First-principles data

Formula, Space group, System, Functional, Remark, Lowest principal value of the saddle's elastic dipole less the ground state's orientation average (positive if it expands the crystal) [eV], Middle principal value of the saddle's elastic dipole less the ground state's orientation average (positive if it expands the crystal) [eV], Highest principal value of the saddle's elastic dipole less the ground state's orientation average (positive if it expands the crystal) [eV]
α-Al₂O₃, -, "interstitial fluorine diffusion, path: the lowest for long-range travel, charge -1", HSE06, not checked against measurements, -3.8, 2.5, 16.2
monoclinic ZrO2, P21/c, "Ti migration by the interstitial mechanism, path: the lowest for long-range travel along one line, charge +4", HSE06, a rival form or path lies close; not checked against measurements, -7.7, 10.2, 22.6
C-type Sc₂O₃, -, "interstitial sodium diffusion, path: the lowest for long-range travel, charge +1", r²SCAN, not checked against measurements, -2.0, 7.4, 12.4
α-Ti, P63/mmc, "Zn migration by the vacancy mechanism, path: the lowest for long-range travel within one plane, on Ti's site, paired with a vacancy of Ti", PBEsol, a rival form or path lies close; this method missed its lab check, -2.9, -1.4, 8.2
B1 ZrN, -, "interstitial hydrogen diffusion, path: the lowest for long-range travel", RPBE, not checked against measurements, -2.6, 4.3, 8.1
Au, Fm3̄m, "V_Au-mediated Co_Au diffusion, path: the lowest for long-range travel", RPBE, a rival form or path lies close; the same calculation in PBEsol missed its lab check, 1.2, 2.0, 5.3
CuAu-I ordered InGaAs₂, P4̄m2, "interstitial hafnium diffusion, an ordered alloy, path: the lowest for long-range travel within one plane, charge +2", r²SCAN, a rival form or path lies close; not checked against measurements, -6.2, -2.8, -0.1
W, Im3̄m, "interstitial helium diffusion, path: the lowest for long-range travel", PBEsol, this method missed its lab check, -1.3, 1.3, 1.6
sinoite (Si₂N₂O), -, "interstitial ruthenium diffusion, path: the lowest for long-range travel along one line, charge +1", r²SCAN, a rival form or path lies close; the supercell may bias an open shell's anisotropy; not checked against measurements, 1.7, 3.5, 9.3
CaF2, Fm-3m, "Cu migration by the interstitial mechanism, path: the lowest for long-range travel, charge +1", PBEsol, not checked against measurements, 1.6, 8.4, 13.3
zinc-blende AlAs, F4̄3m, "interstitial hydrogen diffusion, path: the lowest for long-range travel, charge -1", PBEsol, not checked against measurements, -3.8, -3.3, 9.9
zinc-blende ZnS, -, "interstitial hydrogen diffusion, path: the lowest for long-range travel, charge +1", HSE06, not checked against measurements, -6.6, -0.8, -0.8
rock-salt TiN, -, "V_Ti-mediated W_Ti diffusion, path: the lowest for long-range travel", RPBE, a rival form or path lies close; not checked against measurements, 5.0, 8.9, 29.1
4H-SiC, P63mc, "As migration by the vacancy mechanism, path: the lowest for long-range travel within one plane, on Si's site, paired with a vacancy of Si, charge -2", HSE06, a rival form or path lies close; the supercell may bias an open shell's anisotropy; not checked against measurements, -15.6, -5.7, 12.4
cubic Y2O3, Ia-3, "Mg migration by the interstitial mechanism, path: the lowest for long-range travel, charge +2", HSE06, a rival form or path lies close; not checked against measurements, -7.8, 2.3, 4.5
c-Si, -, "V_Si-mediated N_Si diffusion, path: the lowest for long-range travel, charge 0", DD-r²SCAN, the same calculation in r2SCAN missed its lab check, -9.2, 9.5, 24.3
zinc-blende GaAs, F4̄3m, "interstitial zinc diffusion, path: the lowest for long-range travel, charge +2", PBEsol, the same calculation in r2SCAN missed its lab check, -0.6, 0.6, 0.6
HfZrO₄, Pc, "interstitial silver diffusion, an ordered alloy, path: the lowest for long-range travel along one line, charge +1", r²SCAN, a rival form or path lies close; not checked against measurements, -11.7, 3.9, 20.5
wurtzite AlN, P63mc, "Ni migration by the interstitial mechanism, path: the lowest for long-range travel within one plane, charge +2", HSE06, the supercell may bias an open shell's anisotropy; not checked against measurements, 0.0, 1.1, 18.4
fluorite-type CoSi2, Fm-3m, "P migration by the vacancy mechanism, path: the lowest for long-range travel, on Si's site, paired with a vacancy of Si", RPBE, not checked against measurements, -3.3, -0.9, 15.1
cubic BAs, F4̄3m, "interstitial fluorine diffusion, path: the lowest for long-range travel, charge -1", HSE06, a rival form or path lies close; not checked against measurements, -11.3, 0.0, 20.6
C54 TiSi₂, Fddd, "interstitial carbon diffusion, path: the lowest for long-range travel along one line", r²SCAN, a rival form or path lies close; not checked against measurements, -13.1, 4.9, 18.8
monoclinic HfO2, P21/c, "S migration by the vacancy mechanism, path: the lowest for long-range travel within one plane, on O's site, paired with a vacancy of O, charge 0", PBEsol, a rival form or path lies close; not checked against measurements, -0.2, 0.9, 9.2
α-GaN, -, "interstitial titanium diffusion, path: the lowest for long-range travel within one plane, charge +2", r²SCAN, a change of spin could lower the barrier; the supercell may bias an open shell's anisotropy; not checked against measurements, -0.3, 8.1, 16.6